Calculated properties

Calculations on the point defect W$_{\mathrm{Al}}$ in AlN (charge +2, spin 1/2, about Cs symmetry, nucleus: N with 1 W at 1.96 Å and 3 Al at 1.96 Å, 1.96 Å from the atom with the most spin) with r2SCAN on HSE06 geometries yield a quadrupolar coupling constant C$_Q$ for nitrogen-14 of -0.81 MHz and a local spin population from Voronoi analysis of 0.066 electrons.